compound & system & functional & remark & result \\
\hline
bare Ru(0001) surface & reaction [C4H10O3P]H* + RuCp2 → [C4H10O3P]Ru(C5H5)* + CpH (RuCp2 = bis(cyclopentadienyl)ruthenium) at a full inhibitor layer of butylphosphonic acid (bound by BuPO3H2 → PC4H10O3* + ½ H2; 5.7 per nm²), less one molecule per cell,, 1.57 nm² surface unit cell, gas-phase pressure of 10 Pa & transition-state theory on r2SCAN+rVV10 & not checked against measurements; from a constrained structure, not a true saddle; the final products' energy is unknown; the reference layer relaxed to a lower form; with estimated vibrations & log10(net TOF / s⁻¹) at 150 °C, without competing reactions -32.8; log10(net TOF / s⁻¹) at 250 °C, without competing reactions -26.6; log10(net TOF / s⁻¹) at 350 °C, without competing reactions -22.4 \\
amorphous Al$_2$O$_3$ with 7.2×10¹⁴ OH/cm² & reaction O-H* + MoO2Br2 → O-MoO2Br* + HBr, 1.11 nm² surface unit cell, gas-phase pressure of 10 Pa & transition-state theory on optB88-vdW//r2SCAN+rVV10 & r2SCAN+rVV10 missed its lab check on sticking probabilities; includes a surface proton's move; one patch of a glass that a learned potential made; other bonds change too; the slab has a lower form & log10(net TOF / s⁻¹) at 150 °C, without competing reactions 4.2; log10(net TOF / s⁻¹) at 250 °C, without competing reactions 4.1; log10(net TOF / s⁻¹) at 350 °C, without competing reactions 4.1; log10(net TOF / s⁻¹) at 450 °C, without competing reactions 4.1 \\
amorphous SiO2 with 4.1 OH per nm² & reaction CCTBA → Co2(CO)5(C6H10)* + CO (CCTBA = dicobalt hexacarbonyl tert-butylacetylene), 1.45 nm² cell, gas at 10 Pa & transition-state theory on rev-vdW-DF2//r2SCAN+rVV10 & this method missed its lab check on sticking probabilities; a lower path may exist; one patch of a glass that a learned potential made; the saddle may be that of another motion; the slab has a lower form & log10(net TOF / s⁻¹) at 150 °C, without competing reactions -11.0; log10(net TOF / s⁻¹) at 250 °C, without competing reactions -9.0; log10(net TOF / s⁻¹) at 350 °C, without competing reactions -7.6; log10(net TOF / s⁻¹) at 450 °C, without competing reactions -6.6 \\
bare W(110) surface & reaction HfI4 → HfI3* + I* at a full inhibitor layer of trimethoxy(propyl)silane (bound by Si(nPr)(OMe)3 → SiC5H13O2* + CH2O* + ½ H2; 2.0 per nm²), 1.48 nm² surface unit cell, gas-phase pressure of 10 Pa & transition-state theory on r2SCAN+rVV10 & not checked against measurements; from a constrained structure, not a true saddle; the inhibitors move aside, over an unknown barrier; the product can fall back, so it assumes a further step that takes 1 s; with estimated vibrations & log10(net TOF / s⁻¹) at 150 °C, without competing reactions -0.2; log10(net TOF / s⁻¹) at 250 °C, without competing reactions -2.9; log10(net TOF / s⁻¹) at 350 °C, without competing reactions -4.7 \\
clean TiN(100) surface & reaction WCl5 → WCl4* + Cl*, 1.16 nm² surface unit cell, gas-phase pressure of 10 Pa & transition-state theory on r2SCAN+rVV10 & this method missed its lab check on sticking probabilities; the product can fall back, so it assumes a further step that takes 1 s & log10(net TOF / s⁻¹) at 150 °C, without competing reactions 1.2; log10(net TOF / s⁻¹) at 250 °C, without competing reactions 1.2; log10(net TOF / s⁻¹) at 350 °C, without competing reactions 1.0; log10(net TOF / s⁻¹) at 450 °C, without competing reactions 1.0 \\
bare Cu(111) surface & reaction Hf(NMe2)4 → Hf(NMe2)3* + NMe2* (Hf(NMe2)4 = tetrakis(dimethylamido)hafnium) at a full inhibitor layer of benzotriazole (bound by benzotriazole → C6H4N3* + ½ H2; 4.7 per nm²), 1.48 nm² surface unit cell, gas-phase pressure of 10 Pa & transition-state theory on r2SCAN+rVV10 & not checked against measurements; a surface atom is drawn up, over an unknown barrier; from a constrained structure, not a true saddle; the final products' energy is unknown; with estimated vibrations & log10(net TOF / s⁻¹) at 150 °C, without competing reactions -42.8; log10(net TOF / s⁻¹) at 250 °C, without competing reactions -35.7; log10(net TOF / s⁻¹) at 350 °C, without competing reactions -30.8 \\
amorphous HfO$_2$ with 6.7×10¹⁴ OH/cm² & reaction Ru(tmm)(CO)3 → Ru(tmm)(CO)2* + CO (Ru(tmm)(CO)3 = tricarbonyl(trimethylenemethane)ruthenium) at a full inhibitor layer of acetic acid (bound by AcOH + OH* → C2H3O2* + H2O; 6.7 per nm²), 1.19 nm² surface unit cell, gas-phase pressure of 10 Pa & transition-state theory on ωB97M-V//r2SCAN+rVV10 & not checked against measurements; a structure isn't fully relaxed; a surface atom is drawn up, over an unknown barrier; from a constrained structure, not a true saddle; one patch of a glass that a learned potential made; other bonds change too; the final products' energy is unknown; with estimated vibrations & log10(net TOF / s⁻¹) at 150 °C, without competing reactions -49.8; log10(net TOF / s⁻¹) at 250 °C, without competing reactions -40.4; log10(net TOF / s⁻¹) at 350 °C, without competing reactions -34.0 \\
a-Si$_3$N$_4$ slab terminated by NH$_2$ (4.3 nm⁻²) and NH (4.3 nm⁻²) & reaction N-H* + MoO2Cl2 → N-MoO2Cl* + HCl at a full inhibitor layer of methanesulfonic acid (bound by MeSO3H + NH2* → CH3SO3* + NH3; 3.4 per nm²), less one molecule per cell,, 1.16 nm² surface unit cell, gas-phase pressure of 10 Pa & transition-state theory on rev-vdW-DF2//r2SCAN+rVV10 & not checked against measurements; its edge-sharing tetrahedra may be unusually reactive; one patch of a glass that a learned potential made; the slab has a lower form; with estimated vibrations & log10(net TOF / s⁻¹) at 250 °C, without competing reactions -6.7; log10(net TOF / s⁻¹) at 400 °C, without competing reactions -5.4; log10(net TOF / s⁻¹) at 550 °C, without competing reactions -4.6 \\